Na2AgAsS4 (No. 31)
functional: revTPSS
optical transition energy (median): 5.769 eV

KInSbH (No. 160)
functional: PET-OMat-S+D3(BJ) (machine-learned potential)
elastic modulus C44: 7.74 GPa
Poisson's ratio νH in the Hill approximation: 0.278
longitudinal sound speed in the polycrystalline material: 3.081 km s⁻¹
transverse sound velocity vt of the polycrystalline aggregate: 1.709 km s⁻¹
Debye temperature (elastic): 185.7 K

Zr2Pd2Cu2GaAl (No. 115), In atom occupying a Pd lattice site (InPd), 12.5% In
functional: DFT-HSE06
mean density of states in a window of roughly ±0.4 eV centred on EF: 0.212 states/eV per atom

TiNb3C2N2 (No. 160), neutral vacancy on the Ti sublattice (VTi), 32-atom cell, from the pure elements
functional: PET-MAD-S 1.6 (machine-learned potential)
E_form: 4.71 eV

AgCuIn2Te4 (No. 121)
functional: DFT-r2SCAN
V/N: 32.1 Å³/atom

HfZrSn (No. 129), (001) surface plane, 7.9 Å film
functional: HSE03
remark: doubtful: it includes the strain energy of another functional's geometry
surface energy σ: 1.13 J m-2

CoNi2InSb (No. 187)
functional: PBEsol+DMFT
highest long-lived on-site d-electron moment in the paramagnetic (PM) phase: 0.224 μB
max. d-shell μ_inst: 1.347 μB

Ca2CdI6 (No. 12)
functional: PET-MAD-S 1.6+D3(BJ) (machine-learned potential)
frequency of the lowest Γ-point optical mode (negative values denote imaginary frequencies): 30.82 1/cm